Computed values

Crystal  Space group  Case  Method  Unit-cell edge length a [Å]  b-axis lattice constant [Å]  Unit cell dimension c [Å]  Crystallographic density D$_x$ [g cm⁻³]  Average nearest-neighbor distance [Å]
GeNiPt$_3$Si$_3$  Pm  pressurized to 5 GPa  DFT-PBEsol  5.444  3.538  5.853  11.80  2.366